{"compound": "LiZr2Bi3", "space_group": "No. 115", "method": "r2SCAN+rVV10", "theoretical density [g/cm^3]": 9.24, "decomposition energy (negative if stable) [meV per atom]": 112, "atomisation energy per atom [eV/atom]": 3.92, "DOS(EF) [per eV per atom]": 0.49}